Calculated properties

Compound & Case & Method & Remark & Result \\
\hline
α-cristobalite SiO2(101) with 4.9 single silanols per nm² & reaction O-H* + SiMe3(OMe) + MeNH2 → O-SiMe3* + MeOH + MeNH2 (first ligand exchange), 1.63 nm² cell & rev-vdW-DF2//r2SCAN+rVV10 & r2SCAN+rVV10 missed its lab check on barriers; the saddle may be that of another motion & activation barrier (from the adsorbed state) 1.22 eV; transition-state energy (relative to the separated reactants) -0.39 eV; reverse barrier (from the adsorbed products) 1.03 eV; overall barrier (largest rise from any state to a later one, desorption included) 1.42 eV \\
gas-phase dissociative electron attachment e⁻ + Zr(OtBu)4 → Zr(OtBu)3⁻ + OtBu & - & r2SCAN-D4//ωB97X-D3(BJ) & not checked against measurements & thermochemical threshold energy at 0 K 4.56 eV \\
indium-doped wurtzite AlN, 8.33% of cation sites, column-ordered along the c direction & stress: 0, cell: Al44In4N48, polarization switching: homogeneous, path: via layered hexagonal & GGA-PBEsol & not checked against measurements & switching barrier 254.4 meV per formula unit; energy of the reversed state relative to the start, with the dopants left in place 0.0 meV per formula unit; spontaneous polarization (half the charge switched along c) 131.8 μC/cm² \\
(31-43) twin boundary in MoP of WC structure type & - & RPBE & not checked against measurements & grain boundary energy 1.605 J/m² \\
breakup of surface-bound SiBr3I into surface-bound SiBr2I and Br fragments on (021)-oriented, Si-terminated C49 TiSi2 (crystal axes chosen so that a < c < b) & - & RPBE//rev-vdW-DF2 & not checked against measurements; the surface itself rearranges; a bond is so stretched that an adsorbate may be little more than its pieces & reaction energy (each species adsorbed separately) -0.69 eV \\
amorphous Si3N4 with 4.3 NH2 and 4.3 NH per nm² & reaction N-H* + GeH4 → N-GeH3* + H2, 1.16 nm² cell, gas at 10 Pa & transition-state theory on r2SCAN+rVV10 & this method missed its lab check on sticking probabilities; its edge-sharing tetrahedra may be unusually reactive; one patch of a glass that a learned potential made; the slab has a lower form & Arrhenius activation energy of the reaction from the adsorbed state (250 °C) 1.87 eV; log10 of the prefactor of the reaction from the adsorbed state in s⁻¹ (250 °C) 11.2; log10 of the rate constant of the reaction from the adsorbed state in s⁻¹ (250 °C) -6.8; log10 of the reverse rate constant in s⁻¹ (250 °C) -6.4; log10 of the reaction probability per collision (250 °C) -19.2 \\
amorphous InGaZnO4 with a low mass density of 5.24 g cm⁻³ & Zn atom (bonded to 4 O at 1.92 to 2.01 Å), melt-quench model no. 8, without defects & r²SCAN & such values missed their lab check; a learned potential made the glass & quadrupole coupling C_Q of ⁶⁷Zn 18.0 MHz; field-gradient asymmetry η 0.32 \\
an O vacancy with added NH near the interface of amorphous Al2O3 on amorphous InGaZnO4 & 6.4 Å into the amorphous InGaZnO4 from interface 1 & r²SCAN & one site in one model; the defect moves or rebonds away from this site; a lower structure may be missing; the passivant doesn't stay bonded at the defect; includes a wider rearrangement of the stack; not checked against measurements & passivation reaction energy (negative if exothermic) exchanging atoms with N2 molecules and H2 molecules (Fermi level at mid-gap of amorphous InGaZnO4) 1.96 eV; passivation reaction energy (negative if exothermic) from NH3, releasing H2 (Fermi level at mid-gap of amorphous InGaZnO4) 2.95 eV \\
an intermediate of the gas-phase ligand exchange AlH(CH3)2 + AlI3 → AlH(CH3)I + Al(CH3)I2 & singlet, with both the old and the new bonds & r2SCAN-D4//ωB97X-D3(BJ) & not checked against measurements & enthalpy at 298 K relative to the separated reactants -100.5 kJ/mol \\
the aqueous cleavage of the Si-O bond of Si(OH)2-O in the ring Si(OH)2O(SiH2O)4 (a cluster model of SiO2) by H3PO4 & 3 further explicit waters, etchant at 1 mol/L, associative path & PBE0-D3(BJ)/SMD//B3LYP-D4 & this method missed its lab check & Gibbs energy of the reactant complex relative to the separated reactants (25 °C) 4.6 kJ/mol; Gibbs energy of the first intermediate relative to the separated reactants (adduct, 25 °C) 47.8 kJ/mol; Gibbs energy of the second transition state relative to the separated reactants (H transfer, 25 °C) 64.0 kJ/mol; Gibbs energy of the second intermediate relative to the separated reactants (adduct, 25 °C) 60.8 kJ/mol; Gibbs energy of the third transition state relative to the separated reactants (Si-O breaks, 25 °C) 65.0 kJ/mol; Gibbs energy of the product complex relative to the separated reactants (25 °C) 13.5 kJ/mol \\
unsupported 5-cation-layer ZrO2 (101) slab cleaved from the tetragonal P42/nmc phase & top and bottom surfaces each with 4 O swapped for as many NH per 45 Å², Miller indices of the 3.6 × 3.6 × 5.2 Å cell & LDA on r2SCAN+rVV10 geometries & not checked against measurements & surface energy (mean of both faces, relative to the crystal and free NH3 and H2O at 0 K) 2.9 J/m2; energy relative to the bulk monoclinic (P21/c) phase and free NH3 and H2O at 0 K 881.5 meV per cation; energy of the crystal that it was cut from relative to the bulk monoclinic (P21/c) phase 54.7 meV per cation; energy change from the bare film (per O replaced by NH, taking up NH3 and giving off H2O, negative if favorable) 1.066 eV \\
O–P bond cleavage in adsorbed PO, leaving O* and P*, on θ-CuAl2(001) with Al termination & - & optB88-vdW//rev-vdW-DF2 & the same calculation in rev-vdW-DF2 missed its lab check; the surface itself rearranges & activation barrier from the adsorbed reactant 0.39 eV \\